one-shot HSE06 on r2SCAN+rVV10 orbitals and geometries gives a free-standing (110) film of 8 cation layers cut from polar orthorhombic (Pca21) ZrO2 (polar axis c, with 1 H2O taken up on each face per 37 Å² cell) (remark: not checked against measurements; sensitive to the arrangement of H; the k-mesh can miss a band edge) an electron affinity (from the bulk band edge, mean of both faces) of 1.51 eV. r2SCAN+rVV10 gives a free-standing (001) slab of tetragonal (P42/nmc) HfO2 with 6 cation layers (indexed on a 3.6 × 3.6 × 5.2 Å cell, with 1 × (O replaced by NH) on each face per 25 Å² cell) (remark: not checked against measurements; it may have no barrier to the lower form; sensitive to the arrangement of H; only metastable; the k-mesh can miss a band edge) an electron affinity (from the bulk band edge, mean of both faces) of 2.12 eV.